First-principles data

## Sb5Te11 (R-3m), element: Te
r2SCAN, initial state alone results
average tellurium 3d5/2 XPS binding energy (initial-state estimate): 572.24 eV
range of initial-state Te 3d5/2 binding energies across sites: 1.89 eV